DFT results

According to optB88-vdW//rev-vdW-DF2, HCHO adsorbed on Mo(110) precovered with 3.6 PF3 per nm² (1.12 nm² cell) (remark: the same calculation in rev-vdW-DF2 missed its lab check on clean surfaces) has a chemisorption or physisorption energy (negative if bound) of -2.41 eV and a change in E_ads with respect to the pristine surface (positive = less strongly bound) of -0.08 eV.
According to ωB97M-V//r2SCAN+rVV10, HNMe2 adsorbed on diamond(111), with one H on each top C atom (coverage 1.14 per nm², intact) (remark: not checked against measurements) has an E_slab+ads − E_slab − E_ads,free of -0.34 eV.
According to rev-vdW-DF2//r2SCAN+rVV10, GaMe3 adsorbed on fluorinated rutile GeO2(110), with 5.6 terminal F and 5.6 bridging F per nm² (coverage 0.93 per nm², intact) (remark: not checked against measurements; the gap nearly closes, so it's sensitive to the cell and method; depends on the slab's thickness) has an E_slab+ads − E_slab − E_ads,free of -0.65 eV.
At the optB88-vdW//rev-vdW-DF2 level, CH₃OH(ad) on a Rh(111) slab preloaded with 1.9 C5H4Et groups per nm² (supercell area of 1.57 nm²) (remark: the same calculation in rev-vdW-DF2 missed its lab check on clean surfaces) shows a chemisorption or physisorption energy (negative if bound) of -0.69 eV.
According to HSE06-D3//r2SCAN+rVV10, SiH2(NHtBu)2 adsorbed on bare Si0.5Ge0.5(100), with buckled dimers (p(2×2)) (adsorbed as the whole molecule, 0.41 per square nanometre) (remark: the same calculation in r2SCAN+rVV10 missed its lab check; one random arrangement of the alloy; at best metastable, as a reacted form is lower in r2SCAN+rVV10) has an E_slab+ads − E_slab − E_ads,free of -1.80 eV.
At the optB88-vdW//rev-vdW-DF2 level, SiH₄(ads) on Si-terminated t-WSi₂(112) with preadsorbed Si (7.2 nm⁻²) (supercell area of 1.24 nm²) (remark: the same calculation in rev-vdW-DF2 missed its lab check on clean surfaces) shows a chemisorption or physisorption energy (negative if bound) of -0.34 eV and a change in E_ads with respect to the pristine surface (positive = less strongly bound) of -0.07 eV.
At the r2SCAN+rVV10 level, BF3 adsorbed on a free monolayer of WSe2 (coverage 0.66 per nm², intact) (remark: not checked against measurements) shows an E_slab+ads − E_slab − E_ads,free of -0.25 eV.
At the r2SCAN+rVV10 level, TaF₅ on the Si(100)-(2×1):Cl surface, one Cl on every dimer atom (adsorbed as the whole molecule, 0.85 per square nanometre) (remark: not checked against measurements; counts from the monomer, though the vapour can be largely dimers; at best metastable, as a reacted form is lower in r2SCAN+rVV10) shows an E_slab+ads − E_slab − E_ads,free of -0.34 eV.
At the RPBE//rev-vdW-DF2 level, SiH2Cl2 adsorbed on Si-terminated NbSi2(10-12) precovered with 16.3 F per nm² (1.53 nm² cell) (remark: the same calculation in rev-vdW-DF2 missed its lab check on clean surfaces; the surface itself rearranges; the layer rearranges into a lower form than its reference; it may split as it lands; may include a further rebuilding of the surface) shows a chemisorption or physisorption energy (negative if bound) of 0.27 eV.
According to HSE06-D3//r2SCAN+rVV10, Ru(EtCp)2 adsorbed on bare GaN(10-10) (adsorbed as the whole molecule, 0.55 per square nanometre) (remark: not checked against measurements; partly dissociated, with a bond stretched by over 18%) has an E_slab+ads − E_slab − E_ads,free of -2.21 eV.
According to rev-vdW-DF2//r2SCAN+rVV10, NO adsorbed on β-Si3N4(0001) with 6.0 OH and 6.0 NH per nm² (coverage 0.67 per nm², intact) (remark: not checked against measurements; the surface is metastable, as it has a lower form) has an E_slab+ads − E_slab − E_ads,free of -0.18 eV.
According to optB88-vdW//rev-vdW-DF2, CH₃N(CH₃)CH₂C(CH₃)O* on Al/Cu-terminated η2-CuAl(001), Miller indices in the b < c < a setting (remark: the same calculation in rev-vdW-DF2 missed its lab check) has a chemisorption or physisorption energy (negative if bound) of -3.01 eV and an E_form using CH₄, H₂O, NH₃ and H₂ gases as references of 2.33 eV.
At the rev-vdW-DF2//r2SCAN+rVV10 level, Mo(CO)₆ on hydroxylated wz-ZnO(0001) with 5.6 nm⁻² bridging OH (adsorbed as the whole molecule, 0.92 per square nanometre) (remark: not checked against measurements; the slab has an unscreened polarization field; a bond of the surface opens) shows an E_slab+ads − E_slab − E_ads,free of -1.15 eV.
At the rev-vdW-DF2 level, the MoBr₄ adsorbate on a tetragonal MoSi₂(112) slab with Si termination and a pre-existing Mo adlayer of 19.4 atoms nm⁻² (supercell area of 1.24 nm²) (remark: this method missed its lab check on clean surfaces; a bond is so stretched that an adsorbate may be little more than its pieces; an adsorbed state may be short-lived; it may split as it lands) shows a chemisorption or physisorption energy (negative if bound) of -8.03 eV.
At the HSE06-D3//r2SCAN+rVV10 level, octafluorocyclobutane adsorbed on hydroxylated monoclinic HfO2(001), with 7.6 bridging OH per nm² (coverage 0.95 per nm², intact) (remark: not checked against measurements) shows an E_slab+ads − E_slab − E_ads,free of -0.38 eV.
According to rev-vdW-DF2, SiH3N(CH3)2 adsorbed on Co/Si-terminated CoSi(100) precovered with 1.9 (EtCp) per nm² (1.56 nm² cell) (remark: this method missed its lab check on clean surfaces; an adsorbed state may be short-lived; it may split as it lands) has a chemisorption or physisorption energy (negative if bound) of -1.42 eV.